Computed values

SrBiO3 (space group C2/c), holes
functional: r2SCAN + SOC
remark: The undoped crystal's own electrons and holes change the coefficient by 10 μV/K or more up to 10¹⁸ per cm³ at 600 K and up to 10¹⁹ at 900 K, and the second set's often at heavier doping and lower temperature too. Those values, of which some even have their sign reversed, hang on the gap, and on giving electrons and holes the same relaxation time. r2SCAN usually makes a gap too narrow. HSE06 gives these bands a gap of 1.29 eV
Seebeck coefficient at 600 K and a carrier concentration of 1e+18 cm⁻³: 717 μV/K
Seebeck coefficient at 600 K and a carrier concentration of 1e+19 cm⁻³: 529 μV/K
Seebeck coefficient at 600 K and a carrier concentration of 1e+20 cm⁻³: 331 μV/K
Seebeck coefficient at 600 K and a carrier concentration of 1e+21 cm⁻³: 131 μV/K

Sb2O3 (space group Pccn), holes
functional: HSE06 + SOC
Seebeck coefficient at 300 K and a carrier concentration of 1e+18 cm⁻³: 498 μV/K
Seebeck coefficient at 300 K and a carrier concentration of 1e+19 cm⁻³: 302 μV/K
Seebeck coefficient at 300 K and a carrier concentration of 1e+20 cm⁻³: 130 μV/K
Seebeck coefficient at 300 K and a carrier concentration of 1e+21 cm⁻³: 52 μV/K